ordered Sr0.25Ca0.75Au in #123, V_Ca (q = 0) (site 1 of 3), 32-atom supercell, referenced to the pure elements
functional: PET-MAD-S 1.6 (machine-learned potential)
energy of formation: 2.0 eV

Cu6La2Sr, thin film exposing the (10-10) face, film thickness ca. 13 Å, Miller–Bravais indices {11-20} in the underlying hexagonal lattice
functional: vdW-DF2
theoretical band gap: 0.0 eV

ordered LiMg0.25Zn0.25Cd0.5As in #121
functional: PET-MAD-S 1.6 (machine-learned potential)
transverse elastic wave velocity in the polycrystal: 2.870 km s⁻¹
θD from the mean sound velocity: 351.4 K

C15 NbCo2 in Fd-3m, Sb substituting for Co, 25% Sb
functional: DFT (LDA)
near-Fermi-level density of states (DOS, window half-width ≈ 0.4 eV): 1.339 states/eV per atom

SbAlTe3 in P-1, (100) surface, 8.1 Å film
functional: DFT-HSE06
theoretical band gap: 1.8 eV

Ru3NbTaCa in #139
functional: AM05
remark: doubtful: it includes the strain energy of another functional's geometry
formation energy from the elements: -0.2 eV/atom

(010)-oriented Y4N2STe2 surface in #12, thickness t = 7.9 Å
functional: HSEsol+SOC
theoretical minimum direct energy gap: 2.168 eV

Ga3PAs2 in C2, (100) surface, 17.8 Å film
functional: DFT-r2SCAN
EA: 4.1 eV

ordered InP0.375As0.625 in #160, O_i (q = 0), 48-atom supercell, referenced to the pure elements
functional: r2SCAN+D4
remark: doubtful: it includes the strain energy of another functional's geometry
energy of formation: -1.6 eV

(100)-oriented m-HfO2 surface, thickness t = 15.1 Å
functional: mBEEF
IP: 7.7 eV

NiIr3 in #123, V_Ir (q = 0) (next to 12 Ir), 32 atoms/cell
functional: DFT-HSE06
near-Fermi-level density of states (DOS, window half-width ≈ 0.4 eV): 0.769 states/eV per atom

In2Pt, thin film exposing the (101) face, thickness ≈ 11 Å
functional: DFT-HSE06
E_vac − EF: 4.3 eV